Calculated properties

formula	case	method	lattice thermal conductivity along c at 600 K by the Boltzmann equation in HSE06 [W/(m K)]
calcium oxide (CaO)	temperature: 600	hybrid DFT (HSE06)	11.25